First-principles data

Q: What does DD-r2SCANH give for Ag substituting for Na (AgNa) in NaBa3BiO6 in No. 167 (sublattice concentration 1/4)?
A: The calculated largest Eg near the Fermi energy is 3.956 eV and the calculated E_gap (HOMO-LUMO) is 3.956 eV.

Task: estimate the HSE result for Ni3Co2Pt in Pm.
Answer: net magnetic moment μ 1.15 μ_B/atom

Q: What does r²SCAN give for Nb substituting for Hf (NbHf) in Hf4CuSi in No. 124 (sublattice concentration 1/16)?
A: The energy of substitution is 0.11 eV.

Q: What does r²SCAN give for Fe2Pt3Ni4 in No. 12?
A: The formation energy is -0.20 eV atom⁻¹.

Task: estimate the DFT-LDA result for the YWO4(010) surface in No. 65 (thickness t = 13.8 Å).
Answer: work function φ 4.38 eV

Q: What does DFT-LDA give for the (11-20) surface of Mo2CoNiSi2 in R3m (7.7 Å film) (remark: doubtful: it includes the strain energy of another functional's geometry)?
A: The E_surf is 2.29 J/m2.

Task: estimate the GGA-PBEsol result for the NaAlSe2(110) surface in No. 122 (thickness t = 7.0 Å).
Answer: ionisation energy 5.40 eV

Q: What does GGA-PBEsol give for a (100) film of BaAgCuSb2 (about 7 Å thick (on the ordered crystal's own axes))?
A: The work function φ is 3.97 eV.

Q: What does HSE give for the Ca2CdO3(001) surface in No. 71 (thickness t = 15.0 Å)?
A: The average nearest-neighbour interatomic distance is 2.313 Å, the slab thickness between the outermost nuclei is 13.21 Å and the minimum atomic pair distance r_min is 2.241 Å.

Task: estimate the DFT-LDA result for Sr2Cu2SbAs in Imma (remark: doubtful: it includes the strain energy of another functional's geometry).
Answer: formation energy -0.69 eV atom⁻¹

Task: estimate the r²SCAN result for Ca substituting for Sr (CaSr) in Sr2Cu4GeAs3 in No. 21 (sublattice concentration 1/6).
Answer: near-Fermi-level density of states (DOS, window half-width ≈ 0.4 eV) 0.300 states/eV per atom

Task: estimate the GGA-PBEsol result for half-Heusler lithium magnesium nitride.
Answer: formation energy -0.70 eV atom⁻¹

Q: What does HSE give for a neutral O vacancy defect (VO) (site 1 of 3) in WTi3O8 in No. 12 (36 atoms per supercell, pure elements as reference) (remark: doubtful: it includes the strain energy of another functional's geometry)?
A: The defect formation enthalpy ΔHf is 5.30 eV.

Task: estimate the HSEsol result for the (11-20) surface of CdHgSeTe in R3m (6.7 Å film).
Answer: electron affinity χ 4.18 eV

Q: What does GGA-PBEsol give for the (110) surface of NbW2Mo in Fm-3m (4.5 Å film)?
A: The work function φ is 4.52 eV.

Task: estimate the HSE result for the La3P2S(11-20) surface in No. 164 (thickness t = 4.2 Å).
Answer: near-Fermi-level density of states (DOS, window half-width ≈ 0.2 eV) 0.321 states/eV per atom

Task: estimate the vdW-DF-cx result for Ni2B2ClF9 in P1 (close pair) (remark: not the ground state).
Answer: net spin magnetisation per cell 8 μ_B and largest local magnetic moment (spin contribution) 1.731 μ_B

Task: estimate the HSE result for a neutral Ag vacancy defect (VAg) (next to 6 Ag, 6 Ca and 2 Sr) in SrCa5Ag6 in No. 10 (supercell of 24 atoms).
Answer: near-Fermi-level density of states (DOS, window half-width ≈ 0.4 eV) 0.592 states/eV per atom

Task: estimate the GGA-PBEsol result for the (010) surface of In2B2As3Sb in Cm (7.4 Å film).
Answer: electron affinity χ 4.36 eV

Q: What does r²SCAN give for In substituting for Mg in Ba2MgBi2 in C2/c (1 in 6)?
A: The length of lattice vector a is 10.44 Å, the unit-cell parameter b is 14.64 Å, the unit cell dimension c is 7.241 Å, the mean distance between the dopant and its 4 nearest neighbours is 3.043 Å and the volume change per atom is 0.594 %.

Task: estimate the SevenNet-l3i5 (machine-learned potential) result for MgIn2Ga in No. 119.
Answer: modulus of rigidity (Hill average) 2.05 GPa, Young's modulus E in the Hill approximation 6.05 GPa, isotropic Poisson ratio (VRH) 0.474, longitudinal wave speed cL in a polycrystal 2.709 km/s, transverse sound velocity vt of the polycrystalline aggregate 0.599 km/s and Debye temperature (elastic) 71.17 K

Q: What does r²SCAN give for Mg2Hf3TiO10 in No. 8?
A: The hole effective mass (harmonic mean over directions) is 1.088 m_0 and the excess enthalpy over a mechanical mixture of Cmcm MgTi2O5 and Cmcm MgHf2O5 is 9.817 meV per atom.

Task: estimate the HSE result for the In6GaBi2(100) surface in No. 12 (thickness t = 9.2 Å).
Answer: work function φ 4.00 eV

Q: What does OFR2 give for Y2C3N6 in No. 12 (remark: doubtful)?
A: The hole effective mass (harmonic mean over directions) is 1.464 m_0.